Simulation summary

formula  space group  case  functional  remark  result
Ba1 Ir2(001)  P4332, cubic  5.0-Å-thick slab  r²SCAN  -  density of states within about 0.2 eV of the Fermi level 0.857 states/eV per atom
Bi1 La1 O4(001)  C2/c, monoclinic  8.3-Å-thick slab  HSE  -  calculated smallest direct gap 2.423 eV
Ge6 Hf1 Mn6  P6/mmm, hexagonal  -  r2SCAN+rVV10  -  density of states within about 0.4 eV of the Fermi level 0.356 states/eV per atom; spin polarisation near the Fermi level 0.24 %; largest spin moment on one atom 2.460 μB
Ag2AuGaF6  C2/m  (010) surface, 17.1 Å film  WC  -  ionization energy 6.4 eV
N1 Ni2 Sn2 Sr2(010)  C2/m, monoclinic  4.2-Å-thick slab  GGA-PBEsol  -  density of states within about 0.2 eV of the Fermi level 0.687 states/eV per atom
BaAlGeF  P4/nmm  (101) surface, 15.5 Å film  r²SCAN  -  mean distance to the nearest neighbour 2.560 Å; distance between the film's outermost nuclei 14.63 Å; shortest distance between two atoms 2.477 Å
La2 Rh1(11-20)  R-3m, rhombohedral  10.6-Å-thick slab  r2SCAN+SOC  -  work function 2.9 eV
Se6 Ta1 Te2 W3  P-6m2, hexagonal  neutral W vacancy (next to 6 Se), 36 atoms per supercell, pure elements as reference  rev-vdW-DF2  doubtful: it includes the strain energy of another functional's geometry  formation energy 4.5 eV
L21 ZrAu2In  -  neutral Au vacancy, 32 atoms per supercell, pure elements as reference  r2SCAN+SOC  doubtful: it includes the strain energy of another functional's geometry  formation energy 0.7 eV
BaAgGaGe2  I-4m2  -  r²SCAN  -  lattice constant a 4.638 Å; lattice constant c 10.63 Å
Co1 Ni1 Pt2(11-20)  R-3m, rhombohedral  12.0-Å-thick slab  GGA-PBEsol  -  net magnetic moment 0.8 μB/atom
Mg1 O8 P2 Sn1  C2/m, monoclinic  -  r²SCAN  -  mean electron effective mass 0.57 m_e
Cu1 P4(010)  P21/c, monoclinic  4.8-Å-thick slab  GGA-PBEsol  -  surface energy 0.9 J/m2
ordered Hf0.5Ti0.5VO4  -  (100) thin film, slab thickness of about 10 Å, surface indexed in the ordered cell  HSE  -  ionization energy 7.2 eV
NbS2  P-6m2  sheet, 2 layers  r2SCAN+D3(BJ)  -  cleavage energy 0.4 J/m2
Bi1 Cl1 O2 Pb1(110)  Cmcm, orthorhombic  20.4-Å-thick slab  HSEsol  -  ionization energy 6.0 eV